First-principles data

We ran PBE on NiAgCu2 [P-3m1, no. 164] and found that its lattice constant a is 2.671 Å, its lattice constant c is 8.565 Å, its density is 9.214 g/cm³, its mean distance to the nearest neighbour is 2.547 Å and its shortest distance between two atoms is 2.506 Å.

We ran PBEsol on a tin-on-indium substitution (SnIn) (site 1 of 3) in ScInN2 [Pmm2, no. 25] (1/6 substitution) and found that its lattice constant a is 3.234 Å, its lattice constant b is 4.585 Å, its lattice constant c is 9.654 Å, its mean distance from the doped site to its 6 nearest neighbours is 2.250 Å and its change in volume per atom is 0.196 %.